H-terminated Si(110), reaction SnCl4(g) + H* → SnCl3* + HCl(g) (exchange with a surface group; the two bonds swap partners) at a surface Si atom, 1.25 nm² cell | transition-state theory on r2SCAN+rVV10 (remark: not checked against measurements) | lg(k/s⁻¹), adsorbed state → TS, at 800 °C: 4.9
amorphous SiO2 surface with an OH density of 4.1 nm⁻², reaction O-H* + (O)2AlCl* → (O)3Al* + HCl (later ligand exchange; following O-H* + AlCl3 → O-AlCl2* + HCl and then O-H* + O-AlCl2* → (O)2AlCl* + HCl; the grafted Al is bonded to two O and one OH of the surface), 1.45 nm² cell | transition-state theory on r2SCAN+rVV10 (remark: this method missed its lab check on barriers; one patch of a glass that a learned potential made; the products lie above the transition state) | log10 of k in 1/s for the activated step at a temperature of 100 °C: 0.3 | log10 of k in 1/s for the activated step at a temperature of 200 °C: 3.0 | log10 of k in 1/s for the activated step at a temperature of 300 °C: 4.8 | log10 of k in 1/s for the activated step at a temperature of 400 °C: 6.0
2×1-reconstructed silicon (001) surface passivated with hydrogen, reaction GeH3SiH3(g) + H* → SiH3* + GeH4(g) (exchange with a surface group; the two bonds swap partners) at a surface Ge atom next to Ge, 2.36 nm² cell | transition-state theory on HSE06-D3(BJ)//r2SCAN+rVV10 with a CCSD(T) cluster correction (remark: not checked against measurements) | log10(kf/s⁻¹) at 800 °C starting from the adsorbed pre-reaction complex: 1.6 | log10(kf/s⁻¹) at 1000 °C starting from the adsorbed pre-reaction complex: 3.4